a-InGaZnO4 model prepared by cooling at 270 K/ps, O atom (bonded to 1 In, 2 Ga and 1 Zn; 3.08 Å from the defect) at an O vacancy (charge 0; the missing O was bonded to 2 In and 1 Ga; nearest metals Ga at 1.6 Å, In at 1.7 Å, In at 2.5 Å, In at 3.5 Å and In at 3.5 Å); LAK on r2SCAN geometries (remark: such values missed their lab check; a learned potential made the glass); C_Q(¹⁷O): -0.62 MHz
amorphous In-Ga-Zn-O (In:Ga:Zn = 2:2:1), O atom (bonded to 1 In, 1 Ga and 1 Zn at 1.88 to 2.04 Å), sample 6, generated by quenching, no defect introduced; LAK on r2SCAN geometries (remark: such values missed their lab check; a learned potential made the glass); C_Q(¹⁷O): 4.91 MHz
amorphous In-Ga-Zn-O (In:Ga:Zn = 2:1:1), O atom (bonded to 2 In, 1 Ga and 1 Zn; 3.07 Å from the defect) at interstitial H (charge -1; as H on metal; nearest metals In at 1.8 Å, In at 1.9 Å, Ga at 2.8 Å, In at 3.4 Å and Ga at 3.5 Å); LAK on r2SCAN geometries (remark: such values missed their lab check; a learned potential made the glass; usually not the lowest form at this charge); C_Q(¹⁷O): 2.56 MHz
non-crystalline Ga-Zn oxide of metal composition Ga:Zn = 1:2, O atom (bonded to 1 Ga and 2 Zn; 3.60 Å from the defect) at interstitial H (charge -1; as a hydroxyl; nearest metals Zn at 2.3 Å, Zn at 2.4 Å, Ga at 2.6 Å, Ga at 2.6 Å and Ga at 2.9 Å); LAK on r2SCAN geometries (remark: such values missed their lab check; a learned potential made the glass; metals trap two of the electrons, and in HSE06 such forms are almost never as stable as charge +1; the sign means little, as η is near 1); C_Q(¹⁷O): 4.69 MHz
amorphous In-Ga-Zn-O (In:Ga:Zn = 1:2:1), O atom (bonded to 1 Ga and 2 Zn; 2.68 Å from the defect) at an O vacancy holding one H (charge +1; as H on metal; the missing O was bonded to 1 In, 1 Ga and 1 Zn; nearest metals Ga at 1.8 Å, In at 2.1 Å, Zn at 2.5 Å, Ga at 2.8 Å and Zn at 3.4 Å); DFT (r2SCAN) (remark: such values missed their lab check; a learned potential made the glass); C_Q(¹⁷O): 5.48 MHz; EFG asymmetry parameter η: 0.51
non-crystalline In-Zn oxide of metal composition In:Zn = 5:1, O atom (bonded to 5 In; 2.93 Å from the defect) at interstitial H (charge -1; as a hydroxyl; nearest metals In at 2.6 Å, In at 2.7 Å, In at 2.8 Å, In at 2.9 Å and In at 2.9 Å); DFT (r2SCAN) (remark: such values missed their lab check; a learned potential made the glass; it may ionize in a larger cell; metals trap two of the electrons, and in HSE06 such forms are almost never as stable as charge +1; includes a lasting rearrangement of the glass); C_Q(¹⁷O): -1.82 MHz; EFG asymmetry parameter η: 0.36
amorphous In-Ga-Zn-O (In:Ga:Zn = 5:1:6), O atom (bonded to 3 In and 1 Zn at 2.11 to 2.14 Å), sample 4, generated by quenching, no defect introduced; HSE06 on r2SCAN geometries (remark: such values missed their lab check; a learned potential made the glass); C_Q(¹⁷O): -3.90 MHz
non-crystalline In-Ga oxide of metal composition In:Ga = 2:1, O atom (bonded to 2 In and 2 Ga; to 1 In and 2 Ga without the defect; 2.56 Å from the defect) at an O vacancy holding one H (charge +1; as H on metal; the missing O was bonded to 2 In and 1 Ga; nearest metals In at 2.0 Å, In at 2.1 Å, Ga at 2.8 Å, In at 3.1 Å and Ga at 3.2 Å); HSE06 on r2SCAN geometries (remark: such values missed their lab check; a learned potential made the glass; includes a lasting rearrangement of the glass); C_Q(¹⁷O): 4.83 MHz
amorphous In-Zn oxide (In:Zn = 1:5), O atom (bonded to 1 In and 3 Zn; 3.51 Å from the defect) at an O vacancy (charge +2; the missing O was bonded to 3 In; nearest metals In at 2.1 Å, In at 2.3 Å, In at 2.9 Å, Zn at 2.9 Å and Zn at 3.1 Å); DFT (r2SCAN) (remark: such values missed their lab check; a learned potential made the glass; includes a lasting rearrangement of the glass); C_Q(¹⁷O): 1.71 MHz; EFG asymmetry parameter η: 0.44
amorphous In-Ga-Zn oxide (In:Ga:Zn = 1:3:2), O atom (bonded to 1 In and 3 Zn; 3.08 Å from the defect) at an O vacancy holding two H (charge +2; as one H on metal and a hydroxyl; the missing O was bonded to 2 Ga and 1 Zn; nearest metals Ga at 1.7 Å, Zn at 1.9 Å, Ga at 2.5 Å, Ga at 3.1 Å and In at 3.5 Å); DFT (r2SCAN) (remark: such values missed their lab check; a learned potential made the glass); C_Q(¹⁷O): 1.94 MHz; EFG asymmetry parameter η: 0.42
amorphous In-Ga-Zn-O (In:Ga:Zn = 4:1:1), O atom (bonded to 2 In and 1 Zn; 3.60 Å from the defect) at interstitial H (charge -1; as a hydroxyl; nearest metals Zn at 2.3 Å, Ga at 2.5 Å, In at 2.5 Å, Zn at 2.7 Å and Ga at 2.8 Å); DFT (r2SCAN) (remark: such values missed their lab check; a learned potential made the glass; it may ionize in a larger cell; metals trap two of the electrons, and in HSE06 such forms are almost never as stable as charge +1); C_Q(¹⁷O): 4.07 MHz; EFG asymmetry parameter η: 0.36
non-crystalline In-Ga oxide of metal composition In:Ga = 1:1, O atom (bonded to 2 In and 1 Ga; to 2 In and 2 Ga without the defect; 2.52 Å from the defect) at an O vacancy holding one H (charge -1; as H on metal; the missing O was bonded to 2 In and 1 Ga; nearest metals Ga at 1.7 Å, In at 2.3 Å, In at 2.4 Å, Ga at 3.1 Å and In at 3.2 Å); LAK on r2SCAN geometries (remark: such values missed their lab check; a learned potential made the glass; metals trap two of the electrons, and in HSE06 such forms are almost never as stable as charge +1); C_Q(¹⁷O): 4.48 MHz
amorphous In-Ga-Zn-O (In:Ga:Zn = 3:2:1), O atom (bonded to 4 In; 3.21 Å from the defect) at interstitial H (charge -1; as H on metal; nearest metals In at 1.9 Å, In at 2.0 Å, Ga at 2.8 Å, Ga at 3.0 Å and In at 3.5 Å); HSE06 on r2SCAN geometries (remark: such values missed their lab check; a learned potential made the glass; the structure isn't a minimum in HSE06; usually not the lowest form at this charge); C_Q(¹⁷O): 3.14 MHz
amorphous In-Ga-Zn-O (In:Ga:Zn = 1:1:2), O atom (bonded to 1 In and 2 Ga at 1.80 to 2.16 Å), sample 3, generated by quenching, no defect introduced; HSE06 on r2SCAN geometries (remark: such values missed their lab check; a learned potential made the glass); C_Q(¹⁷O): 4.83 MHz
amorphous In-Ga-Zn-O (In:Ga:Zn = 5:1:3), O atom (bonded to 2 In, 1 Ga and 1 Zn; 2.96 Å from the defect) at an O vacancy (charge 0; the missing O was bonded to 1 Ga and 2 Zn; nearest metals Ga at 1.6 Å, Zn at 1.7 Å, Zn at 1.7 Å, Zn at 3.0 Å and Zn at 3.2 Å); DFT (r2SCAN) (remark: such values missed their lab check; a learned potential made the glass); C_Q(¹⁷O): 1.79 MHz; EFG asymmetry parameter η: 0.68
amorphous Ga2O3, O atom (bonded to 3 Ga; to 4 Ga without the defect; 3.07 Å from the defect) at interstitial H (charge +1; as a hydroxyl; nearest metals Ga at 2.2 Å, Ga at 2.3 Å, Ga at 2.6 Å, Ga at 2.9 Å and Ga at 2.9 Å); HSE06 on r2SCAN geometries (remark: such values missed their lab check; a learned potential made the glass; includes a lasting rearrangement of the glass); C_Q(¹⁷O): 3.45 MHz